Calculated properties

According to r2SCANh, of the electrons alone, at long wavelengths, MgInGaO4 (R3m) has a birefringence δ of 0.056 and an optical index n of 1.873.